Calculated properties

Within r2SCAN, substitutional Al on the Zr site in amorphous Ru50Zr50 (site-averaged) (remark: not checked against measurements; a learned potential made the glass; only 1 site gave a value; sites were chosen for an easy hop of the host's atom) is found to have a binding energy to a neighbouring Zr vacancy (positive if they attract) of -0.01 eV and a barrier to hop into a neighbouring Zr vacancy of 0.31 eV.
Within PBEsol on r2SCAN geometries, substitutional Rh on the Zr site in amorphous Zr41Si11N48 (site-averaged) (remark: not checked against measurements; a learned potential made the glass; some hops don't start from their lowest state; some hops differ from the host atom's; sites were chosen for an easy hop of the host's atom) is found to have a binding energy to a neighbouring Zr vacancy (positive if they attract) of -0.30 eV and an activation energy of the vacancy hop relative to Zr's own (barrier difference less binding) of -0.67 eV.
Ru on Zr's site in amorphous Ru50Zr50 (mean over sites) was studied in RPBE on r2SCAN geometries (remark: not checked against measurements; a learned potential made the glass; only 1 site gave a value; sites were chosen for an easy hop of the host's atom), where its binding energy to a neighbouring Zr vacancy (positive if they attract) equals -0.12 eV and its barrier to hop into a neighbouring Zr vacancy equals 0.61 eV.